Simulation summary

Compound	Functional	Remark	Γ$_{hop}$ per path on the terrace at 25 °C [s⁻¹]	Γ$_{hop}$ per path on the terrace at 100 °C [s⁻¹]	Γ$_{hop}$ per path on the terrace at 250 °C [s⁻¹]	Γ$_{hop}$ per path on the terrace at 400 °C [s⁻¹]
one adsorbed Ir atom at an A-type step (square microfacet) of Ir(111) with an alternating Ir–Zn step edge	transition-state theory on RPBE with r²SCAN+rVV10's prefactor	the same calculation in r2SCAN+rVV10 missed its lab check on barriers; the adatom is metastable, as it's lower once it enters or rearranges the surface; the added element's arrangement is assumed	13000	590000	4.8e+07	5.5e+08
a single Rh adatom at an A step (with a square microfacet), with Ti in every second site of its edge, of Rh(111)	transition-state theory on PBEsol	the same calculation in r2SCAN+rVV10 missed its lab check on barriers; the added element's arrangement is assumed	2.1e+08	1.4e+09	1.1e+10	3.7e+10